DFT results

Q: What does HSE give for tetragonal Al1 N2 Sc1 (110) (space group P4/mmm) (8.7 Å thin film)?
A: The electron affinity (EA) is 1.85 eV.

Task: estimate the HSE result for Al substituting for Mg (site 3 of 3) in Mg3ZnF8 (space group Pmmm) (1 in 9) (remark: doubtful).
Answer: net μ$_{spin}$ per cell 0.000 μ_B and highest spin moment of any atom 0.000 μ_B

Task: estimate the PBE+D3 result for orthorhombic SrSnO$_{3}$ (001) (space group Pnma) (5.8 Å thin film) (remark: doubtful: it includes the strain energy of another functional's geometry).
Answer: surface energy 1.14 J/m2

Q: What does non-SCC DFTB (tight binding) give for the (0001) surface of α-quartz SiO2 (space group P3121) (5.4 Å film)?
A: The surface energy is 1.60 J/m2.
Experimentally, SiO2 (quartz, P3121) has a mean surface energy of 0.78 J/m² (powder).

Task: estimate the PET-OMat-S (machine-learned potential) result for tetragonal As1 Li2 P1 Zn2 (space group P$\bar{4}$m2).
Answer: average volume per atom 16.8 Å3/atom

Q: What does r²SCAN give for orthorhombic Ti1 W2 (010) (space group Cmmm) (20.2 Å thin film)?
A: The N(E) within ~0.2 eV of E$_{F}$ is 0.929 states/eV per atom.

Q: What does rev-vdW-DF2 give for a 2D slab of trigonal C3 Pb3 Si2 (space group P3m1) (1 layer thick) (remark: doubtful)?
A: The cleavage energy is 0.61 J/m2.

Task: estimate the rev-vdW-DF2 result for a 2D slab of orthorhombic S1 Se1 W1 (space group Imm2) (1 layer thick).
Answer: directionally averaged hole effective mass (harmonic mean) 0.436 m_0

Q: What does vdW-DF-cx give for neutral N at an interstitial site (N$_{i}$) in monoclinic Hf1 Mo2 Si4 Ti1 (space group Pm) (pure-element reservoirs, 32-atom supercell) (remark: doubtful: it includes the strain energy of another functional's geometry)?
A: The formation enthalpy is -0.05 eV.

Q: What does PBE+D3(BJ) give for hexagonal Ga1 In1 Se2 (space group P6$_{3}$mc)?
A: The average volume per atom is 26.9 Å3/atom.

Q: What does PBE+D3(BJ) give for a sheet of GaSbTe3 (space group R3m) (1 layer) (remark: doubtful)?
A: The E$_{vac}$ − E$_{F}$ is 4.91 eV.

Q: What does DFT-LDA give for a sheet of α-PtO2 (space group P-3m1) (1 layer)?
A: The cleavage energy is 0.24 J/m2.

Task: estimate the DFT-LDA result for a neutral I vacancy (V$_{I}$) in trigonal I1 Li1 O3 (space group P3) (30-atom supercell) (remark: doubtful).
Answer: net μ$_{spin}$ per cell 0.002 μ_B and highest spin moment of any atom 0.000 μ_B

Q: What does GGA-PBEsol give for trigonal Cr1 Na1 S2 (11$\bar{2}$0) (space group P$\bar{3}$m1) (7.0 Å thin film)?
A: The surface energy is 0.89 J/m2.

Q: What does r²SCAN give for tetragonal Hf1 N2 Zr1 (space group P4/mmm)?
A: The average volume per atom is 11.8 Å3/atom.

Q: What does HSE06@PBE give for tetragonal Mg1 Nb1 O6 Ta1 (100) (space group P$\bar{4}$2$_{1}$m) (7.1 Å thin film)?
A: The electron affinity (EA) is 4.34 eV.